{"formula": "loss of one H atom from adsorbed NH3 to the Ru(0001) surface, leaving NH2* and H*, at a CH3 precoverage of 6.9 per nm²", "case": "A = 1.02 nm²", "xc": "RPBE//rev-vdW-DF2", "Ea from the adsorbed reactant [eV]": 1.24, "transition-state energy relative to the separately adsorbed products [eV]": 0.86, "TS energy vs. gas-phase reactant [eV]": 1.10, "coverage-induced shift of the transition-state energy from its clean-surface value, both relative to the gas phase [eV]": 0.38}
{"formula": "decomposition of CH3OH* to CH2OH* + H* over Ir(211) in the presence of coadsorbed cyclopentadienyl (Cp) at 1.6 nm⁻²", "case": "A = 1.82 nm²", "xc": "r2SCAN+rVV10//rev-vdW-DF2", "remark": "the same calculation in rev-vdW-DF2 missed its lab check on clean surfaces' barriers", "Ea from the adsorbed reactant [eV]": 0.47, "transition-state energy relative to the separately adsorbed products [eV]": 1.34, "TS energy vs. gas-phase reactant [eV]": -0.51}
{"formula": "the reaction Rh(Me-amd)(CO)2* → Rh(Me-amd)(CO)* + CO* on Rh(111) precovered with 7.6 CO per nm²", "case": "1.57 nm² cell, Me-amd: N,N'-dimethylacetamidinate", "xc": "RPBE//rev-vdW-DF2", "remark": "the reactant is unbound in this method, so this means little; the top lies below the separated reactants or products", "Ea from the adsorbed reactant [eV]": -0.33}
{"formula": "acac formation from Hacac* with H left on the surface (Hacac* → acac* + H*) on Co/Si-terminated CoSi2(110)", "case": "Hacac: acetylacetone (enol), acac: acetylacetonate", "xc": "RPBE//rev-vdW-DF2", "remark": "the reactant is unbound in this method, so this means little", "Ea from the adsorbed reactant [eV]": 0.52}
{"formula": "the reaction MoOF4* → MoOF3* + F* on Mo(110) precovered with 10.7 H per nm²", "case": "1.12 nm² cell", "xc": "rev-vdW-DF2", "remark": "this method missed its lab check on clean surfaces' barriers; the saddle is mainly another motion than the bond's breaking", "Ea from the adsorbed reactant [eV]": 0.42, "TS energy vs. gas-phase reactant [eV]": -2.54, "coverage-induced shift of the transition-state energy from its clean-surface value, both relative to the gas phase [eV]": 0.89}
{"formula": "the reaction cyclo[C(CH3)CH2CH2CH2CH]* → cyclo[C(CH3)CH2CH2CHCH]* + H* on Hf/N-terminated HfN(100)", "xc": "RPBE//rev-vdW-DF2", "remark": "the reactant is unbound in this method, so this means little", "Ea from the adsorbed reactant [eV]": 0.95}
{"formula": "the reaction CH3C(C)CH3* → CH3C(C)CH2* + H* on Al-terminated D023-ZrAl3(110)", "xc": "RPBE//rev-vdW-DF2", "Ea from the adsorbed reactant [eV]": 1.41}
{"formula": "SiH3CH3(ads) → SiH2CH3(ads) + H(ads) on Si-terminated tetragonal MoSi2(112), C6H6-precovered at 1.8 nm⁻²", "case": "A = 1.65 nm²", "xc": "r2SCAN+rVV10//rev-vdW-DF2", "remark": "the same calculation in rev-vdW-DF2 missed its lab check on clean surfaces' barriers", "Ea from the adsorbed reactant [eV]": 0.57}
{"formula": "reaction Ni(CH2CHCH2)(Cp)* → Ni(CH2CHCH2)* + (Cp)* on Al/Ni-terminated NiAl(110) precovered with 5.3 CH3 per nm²", "case": "A = 0.94 nm²", "xc": "rev-vdW-DF2", "remark": "this method missed its lab check on clean surfaces' barriers; the saddle has no imaginary mode on a rigid slab; a lower path may have been missed; DFT didn't follow the whole path", "Ea from the adsorbed reactant [eV]": 1.13, "TS energy vs. gas-phase reactant [eV]": 0.47}
{"formula": "CH2C(CH)CH* → CH2CCH* + CH* on Al/Ru-terminated RuAl(110)", "xc": "rev-vdW-DF2", "remark": "this method missed its lab check", "Ea from the adsorbed reactant [eV]": 0.25}